Calculations on the reaction SiH3Cl → SiH3* + Cl* on a-HfO2 with a surface OH coverage of 6.7 per nm² (slab cell with a surface area of 1.19 nm²) with r2SCAN+rVV10 (remark: not checked against measurements; one patch of a glass that a learned potential made; other bonds change too) yield a reaction energy from the separated reactants to the adsorbed products of -1.53 eV.
With HSE06-D3(BJ)//r2SCAN+rVV10, we obtain for the reaction Ge-H* + MoCl5 → Ge-MoCl4* + HCl on Si0.5Ge0.5(100) with OH on each dimer's Si and H on its Ge, on alternate sides of the row (slab cell with a surface area of 1.22 nm²) (remark: not checked against measurements; one random arrangement of the alloy) a reaction energy including product desorption, relative to the separated reactants of -1.43 eV.